DFT results

According to LDA, Fe3GaSb2 [P6/mmm] has a density of states within about 0.4 eV of the Fermi energy of 1.034 states/eV per atom and a largest atomic spin magnetic moment of 1.652 Bohr magnetons.
At the LDA level, ordered Y3Sn0.5Si0.5C [Fm-3m] shows a density of states within about 0.4 eV of the Fermi energy of 0.393 states/eV per atom.
According to r2SCAN, Cu3Rh [Immm] has a density of states within about 0.4 eV of the Fermi energy of 0.794 states/eV per atom and a Γ-point frequency of the computational cell's topmost phonon branch of 250.7 cm^-1.
According to r2SCAN, PbSn2Pd6Ca3 [C2/m] has a density of states within about 0.4 eV of the Fermi energy of 0.460 states/eV per atom, a Voigt–Reuss–Hill shear modulus of 28.27 GPa, a Young's modulus (Voigt–Reuss–Hill average) of 71.20 GPa, a Γ-point frequency of the computational cell's topmost phonon branch of 221.2 cm^-1, a mixing energy relative to CaPd2Sn and CaPd2Pb in the R-3m structure of 5.086 meV per atom and a Voigt-Reuss-Hill Poisson ratio ν_VRH of 0.259.
At the HSEsol level, ordered Sc2Hf0.5Zr0.5Co3 [I4/mmm] shows a density of states within about 0.4 eV of the Fermi energy of 0.342 states/eV per atom, a spin polarization near the Fermi level of 24.99 %, a largest atomic spin magnetic moment of 1.441 Bohr magnetons and a mixing energy relative to Sc2ZrCo3 and Sc2HfCo3 in the P4/mmm structure of 0.107 meV per atom.
According to r2SCAN, W2LaSi2C [P4/mmm] has a density of states within about 0.4 eV of the Fermi energy of 0.394 states/eV per atom.
At the optB88-vdW level, Pb3SnMg2As4 [Pm] shows a density of states within about 0.4 eV of the Fermi energy of 0.246 states/eV per atom.
At the PBEsol level, Ni2V [I4/mmm] (remark: doubtful: it relaxed to a cell whose proportions differ from the given one's by over 8%) shows a density of states within about 0.4 eV of the Fermi energy of 0.796 states/eV per atom and a Γ-point frequency of the computational cell's topmost phonon branch of 294.9 cm^-1.
At the LDA level, Sc6AlGaN2 [Fm-3m] shows a density of states within about 0.4 eV of the Fermi energy of 0.419 states/eV per atom and a Γ-point frequency of the computational cell's topmost phonon branch of 552.7 cm^-1.
According to HSE06, Zn6AuPdIr4 [I4/mmm] (uniaxial [001] strain of -1%) has a density of states within about 0.4 eV of the Fermi energy of 0.278 states/eV per atom, an energy difference ΔE with respect to the unstrained lattice of 0.681 meV per atom and a uniaxial stress σ (positive in tension) of -1.675 GPa.
At the r2SCAN level, TiRu2Al [R-3m] (on the lattice of MnRu2Al) shows a density of states within about 0.4 eV of the Fermi energy of 0.754 states/eV per atom and a Γ-point frequency of the computational cell's topmost phonon branch of 363.3 cm^-1.
According to PBEsol, WZr4HfN6 [P3m1] has a density of states within about 0.4 eV of the Fermi energy of 0.352 states/eV per atom, a Voigt–Reuss–Hill shear modulus of 152.5 GPa, a Young's modulus (Voigt–Reuss–Hill average) of 387.4 GPa, a stiffness matrix element C11 of 508.3 GPa, a stiffness matrix element C12 of 169.9 GPa and a stiffness matrix element C13 of 163.8 GPa.
At the PBEsol level, ZnTi3N2 [P63/mmc] shows a density of states within about 0.4 eV of the Fermi energy of 0.492 states/eV per atom, a Voigt–Reuss–Hill shear modulus of 117.3 GPa, a Young's modulus (Voigt–Reuss–Hill average) of 288.3 GPa, a stiffness matrix element C11 of 360.9 GPa, a stiffness matrix element C12 of 81.57 GPa and a stiffness matrix element C13 of 109.9 GPa.
According to SOGGA, TiZr3SeTe7 [Pm] has a density of states within about 0.4 eV of the Fermi energy of 0.404 states/eV per atom.
According to PBEsol, Al5Zr4B3 [P-6m2] has a density of states within about 0.4 eV of the Fermi energy of 0.182 states/eV per atom, a Voigt–Reuss–Hill shear modulus of 88.01 GPa, a Young's modulus (Voigt–Reuss–Hill average) of 218.2 GPa, a Γ-point frequency of the computational cell's topmost phonon branch of 614.0 cm^-1, a Voigt-Reuss-Hill Poisson ratio ν_VRH of 0.240 and a vL (polycrystal) of 7.218 km/s.
At the MS0 level, In3Cr2NbHf6 [Cmmm] shows a density of states within about 0.4 eV of the Fermi energy of 0.684 states/eV per atom and a mixing energy relative to Hf2CrIn and Hf2NbIn in the P4/mmm structure of 21.10 meV per atom.